ordered MoTe<sub>0.5</sub>Se<sub>1.5</sub> (P3m1), T/K = 300 by r2SCAN+rVV10 → lattice thermal conductivity within one 100 nm grain (a) 17 W/(m K), lattice thermal conductivity within one 100 nm grain (b) 17 W/(m K), lattice thermal conductivity within one 100 nm grain (c) 0.48 W/(m K)